Computed values

[PBEsol] VB (I41/amd), (110) surface, 6.3 Å film: vacuum work function = 4.7 eV